Simulation summary

* amorphous ternary oxide containing gallium and zinc in a mole ratio of 1 to 5, Zn atom (neighbours O at 1.86, 2.07 and 2.14 Å; H at 1.61 Å; nearest metal Ga at 2.77 Å; 1.61 Å from the defect) at interstitial H (charge -1; as H on metal; nearest metals Zn at 1.6 Å, Zn at 1.8 Å, Zn at 3.1 Å, Zn at 3.2 Å and Ga at 3.3 Å): LAK on r²SCAN geometries (remark: such values missed their lab check; a learned potential made the glass; usually not the lowest form at this charge; the sign means little, as η is near 1) ⁶⁷Zn quadrupolar coupling constant C_Q -28.6 MHz, asymmetry ηQ of the quadrupole coupling tensor 0.93